A (11-20) film of TiZnGa (about 8 Å thick) was studied in vdW-DF-cx, where its density of states within about 0.2 eV of the Fermi level equals 0.705 states/eV per atom.
The neutral point defect V_Al (next to 3 N) in Al5N4As [Cm, no. 8] (periodic cell with 30 atoms) was studied in r²SCAN, where its density of states within about 0.4 eV of the Fermi level equals 0.194 states/eV per atom.
CaSc2Zn9 [C2/m, no. 12] was studied in MACE-MPA-0 (machine-learned potential), where its volume equals 17.1 Å³ per atom.
Within MACE-MPA-0 (machine-learned potential), Hf4Zr3TiO4 [Cm, no. 8] is found to have a volume of 15.4 Å³ per atom.
Li2H8AsPC2O6 [P2_1, no. 4] was studied in r²SCAN+rVV10, where its formation energy equals -1.18 eV per atom.
Within LDA, the neutral point defect Ga_i in CaTi2Ga4 [I4/mmm, no. 139] (periodic cell with 28 atoms) is found to have a density of states within about 0.4 eV of the Fermi level of 0.695 states/eV per atom.
Within SCAN+rVV10, the neutral point defect V_F in Li2WF6 [P-31m, no. 162] (periodic cell with 27 atoms) is found to have a density of states within about 0.4 eV of the Fermi level of 0.805 states/eV per atom.
Within PBEsol, the (11-20) surface of Zr2Sn [P6_3/mmc, no. 194] (10.0 Å thick) is found to have a work function of 4.14 eV.
The (100) surface of Rb3NiO2 [P4_2/mnm, no. 136] (12.5 Å thick) was studied in HSE06, where its ionization potential equals 1.65 eV.
Ti3C2O [C2/m, no. 12] was studied in r²SCAN, where its density of states within about 0.4 eV of the Fermi level equals 0.329 states/eV per atom.
Within HSE06, IrCo2Al [P4/mmm, no. 123] is found to have a computed band gap of 0.00 eV.
Within MACE-MPA-0 (machine-learned potential), the neutral point defect V_Cl in NaICl2 [R-3m, no. 166] (28-site supercell, all Δμ = 0 relative to the elemental phases) is found to have a formation energy of 1.43 eV.
The (110) surface of CaCuBi [F-43m, no. 216] (11.6 Å thick) was studied in PBEsol+D3(BJ), where its density of states within about 0.2 eV of the Fermi level equals 0.107 states/eV per atom.
Within LDA, the (110) surface of TiTaNbIr [F-43m, no. 216] (11.2 Å thick) is found to have a density of states within about 0.2 eV of the Fermi level of 0.979 states/eV per atom.
Within EAM (force field), Ta2WMo [P4/mmm, no. 123] is found to have an elastic constant C44 of 108.7 GPa, a Poisson's ratio (Hill average) of 0.318, a longitudinal speed of sound in a polycrystal of 4.727 km/s, a transverse speed of sound in a polycrystal of 2.440 km/s and an elastic Debye temperature of 317.9 K.
Within PBEsol, La8Pd2Se2SO3 [C2/m, no. 12] is found to have a density of 7.190 g/cm³, a mean distance to the nearest neighbour of 2.732 Å, a lattice constant a of 13.90 Å, a lattice constant b of 7.814 Å, a lattice constant c of 8.127 Å and a β of the conventional cell of 125.2 °.
Within HISS, the (100) surface of BaRh2GaAs [I4mm] (6.3 Å film) is found to have a density of states within about 0.2 eV of the Fermi level of 0.557 states/eV per atom.
Fr3KCl4 [Cmmm, no. 65] was studied in PET-MAD-S 1.6+D3(BJ) (machine-learned potential), where its bulk modulus equals 14 GPa.
Within rev-vdW-DF2, ScSbSe3 [R3m] (remark: without LO-TO splitting) is found to have a highest zone-center phonon frequency of 263 cm⁻¹.
The (10-10) surface of iron diboride [P6_3/mmc, no. 194] (9.6 Å thick) was studied in MACE-MPA-0 (machine-learned potential), where its surface energy equals 2.24 J/m².
Within LDA, the (100) surface of Ti2Ni [I4/mmm, no. 139] (13.4 Å thick) is found to have a work function of 3.56 eV.
Within HSE06, the point defect Bi_Se in USiSe [I4/mmm, no. 139] (dopant: Bi, 25%) is found to have a net spin moment of the cell of 7.518 μB and a largest spin moment on one atom of 1.903 μB.
The (11-20) surface of Sr2YSbO6 [R-3, no. 148] (5.9 Å thick) was studied in r²SCAN+D3(BJ)-ATM, where its ionization potential equals 5.70 eV.
Ag2HgSiSe3Te [Cm, no. 8] was studied in HSE06, where its formation energy equals -0.32 eV per atom.